Within DFT-PBEsol, Ba5Ga5Sn (space group P-6m2) (-1.2% biaxial strain in the (0001) plane) is found to have an average volume per atom of 29.8 Å3/atom.
Within N12, V3Zn2 (space group I4/mmm) is found to have an average volume per atom of 13.2 Å3/atom.
Within DFT-HSE06, HfTiMo2O10 (space group P-1) is found to have an average volume per atom of 16.1 Å3/atom.
Within PET-OMAD-S (machine-learned potential), Ga4BPAs4 (space group Imm2) is found to have an average volume per atom of 20.1 Å3/atom.